Simulation summary

* WLi2Se4 (I-42m, #121): DFT-r2SCAN Bader charge of Se -0.80 e
* LiInSe2 (LISe) (R-3m, #166): DFT-r2SCAN Bader charge of Se -1.09 e